First-principles data

| compound | space group | case | method | remark | log₁₀ ceq (dissolved F atoms per host atom, T = 100 °C) | log₁₀ ceq (dissolved F atoms per host atom, T = 400 °C) | log₁₀ ceq (dissolved F atoms per host atom, T = 800 °C) |
|---|---|---|---|---|---|---|---|
| Si₂Zr | Cmcm | interstitial F (Fᵢ), P_F₂ = 1 bar, solid solution only, compounds not considered | DFT (r2SCAN) | not checked against measurements; beyond the dilute limit, so only a formal value | 7.6 | 2.2 | -0.2 |